DFT results

With LDA, we obtain for a freestanding sheet of SeTeW (biaxial in-plane strain ε = +4.8%) (remark: doubtful) an ionization potential of 5.51 eV.
With PBEsol, we obtain for a freestanding sheet of Bi3SbTe6 an ionization potential of 5.23 eV.
With MS2, we obtain for a sheet of PbSnO2 (+0.5% uniaxial strain in its plane, at right angles to a shortest lattice vector) an ionization potential of 4.81 eV.
With LDA, we obtain for a freestanding sheet of BNO2 (uniaxial strain εyy = +0.5%, y in-plane and ⊥ shortest lattice vector) (remark: doubtful) an ionization potential of 7.76 eV.
Calculations on a freestanding sheet of tin dichloride with HSE06@PBE yield an ionization potential of 7.39 eV.
Calculations on a freestanding sheet of boron monophosphide with r2SCAN+rVV10 yield an ionization potential of 5.27 eV.
With PBE, we obtain for a sheet of InSe (+2.4% uniaxial strain in its plane, at right angles to a shortest lattice vector) an ionization potential of 5.89 eV.
With PBEsol, we obtain for a freestanding sheet of aluminium trichloride an ionization potential of 7.88 eV.